Calculated properties

YHg (Pm-3m), (001) plane strained biaxially by -1%; rSCAN; near-Fermi-level density of states (DOS, window half-width ≈ 0.2 eV): 0.808 states/eV per atom; mean Fermi velocity ⟨v<sub>F</sub>⟩: 4.499 10⁵ m/s; total energy per atom referenced to zero strain: 1.483 meV atom⁻¹; average of the two in-plane principal stresses (tension taken as positive): -0.847 GPa
NbMoS4, sheet; LDA; near-Fermi-level density of states (DOS, window half-width ≈ 0.2 eV): 0.499 states/eV per atom
Ti<sub>2</sub>SiGe (Pmmm); LDA; near-Fermi-level density of states (DOS, window half-width ≈ 0.2 eV): 0.583 states/eV per atom
InGa2AlSe6 (R3), -2% uniaxial strain along [0001]; LDA (remark: doubtful: the k-mesh, or the interpolation on it, may be too coarse); near-Fermi-level density of states (DOS, window half-width ≈ 0.2 eV): 0.012 states/eV per atom
BiNiO<sub>3</sub> (R3c); r²SCAN; near-Fermi-level density of states (DOS, window half-width ≈ 0.2 eV): 0.407 states/eV per atom
KLaNb<sub>2</sub>O<sub>6</sub> (P4/mmm); GGA-PBEsol; near-Fermi-level density of states (DOS, window half-width ≈ 0.2 eV): 0.286 states/eV per atom
YFeO3 (P63/mmc), no spin; GGA-PBEsol; near-Fermi-level density of states (DOS, window half-width ≈ 0.2 eV): 1.259 states/eV per atom; total energy with respect to the ferromagnetically initialised solution: 942.8 meV per Fe atom
InB<sub>4</sub>N<sub>5</sub> (R3m); LAK; near-Fermi-level density of states (DOS, window half-width ≈ 0.2 eV): 0.164 states/eV per atom
Fe2RuGa (Fm-3m); AM05; near-Fermi-level density of states (DOS, window half-width ≈ 0.2 eV): 1.060 states/eV per atom; mean Fermi velocity ⟨v<sub>F</sub>⟩: 2.365 10⁵ m/s; spin polarization ratio near the Fermi energy: -36.60 %; maximum site-projected spin moment: 2.263 μ_B
Pt2HgCoO4 (P2/m); GGA-PBEsol (remark: doubtful); near-Fermi-level density of states (DOS, window half-width ≈ 0.2 eV): 0.599 states/eV per atom
Zr<sub>2</sub>GeO<sub>6</sub> (I4/mmm); WC; near-Fermi-level density of states (DOS, window half-width ≈ 0.2 eV): 0.057 states/eV per atom
Re2SSe3 (P3m1); GGA-PBE; near-Fermi-level density of states (DOS, window half-width ≈ 0.2 eV): 0.702 states/eV per atom